Calculated properties

Compound  Space group  Functional  Bulk modulus B [GPa]
Mg2CoIn  Cmcm  r²SCAN  56
Hf2TiN3  Immm  r²SCAN  261
Sr2CaSb2  P-3m1  r2SCAN+rVV10  34
K2CeTeO6  Fm-3m  r²SCAN  139
MnTi2(PO4)3  R-3c  r2SCAN+U  141
SrRhAl4Si2  P4/mmm  r²SCAN  95
Hf5NbC6  C2/m  r²SCAN  258
NiRh4CuGa2  P4/mmm  r²SCAN  219
Ba2Zn4In3Al  P-4m2  r²SCAN  48
SrCaAl2  Amm2  r²SCAN  32
CaAu4Sn  F-43m  r²SCAN  101
ZrIr7  Fm-3m  r²SCAN  330
Nb4RhPt3  C2/m  r²SCAN  247
Ba2Sr3In4  P-3m1  r²SCAN  23
ScAuGe  P6_3mc  r²SCAN  112
Ba3Sb2  P-3m1  r2SCAN+rVV10  29
Sr2Ag(PO4)2  C2/m  r²SCAN  69
LaAsS  Pnma  r²SCAN  76
Sc3NiIr2Al3  P-62m  r²SCAN  138
Y4AuAsTe2  P2/m  r2SCAN+rVV10  69
gunningite (ZnSO4·H2O)  -  r²SCAN  62
C6H8K2O8  P21/c  r2SCAN+rVV10  30
Zr6N5  C2/m  r²SCAN  226
GaTeF  Pm  r2SCAN+rVV10  27
Nb2VFe3  R-3m  r²SCAN  189
FeGeSbO6  P4_2nm  r2SCAN+U  223
Ag2CdGeTe4  I-4  r2SCAN+rVV10  46
La3Ni2Cu2Si4  Immm  r²SCAN  103
LaAu2In  P63/mmc  r²SCAN  87
Ta2Ru5B2P  P4/mbm  r²SCAN  307
Nb2CrFe  Fm-3m  r²SCAN  198
ZrTiCSe  P6_3mc  r²SCAN  163